First-principles data

We ran HSE06 on Zn₂AgMg [I4/mmm] (remark: without LO-TO splitting) and found that its top optical phonon is 241 cm-1.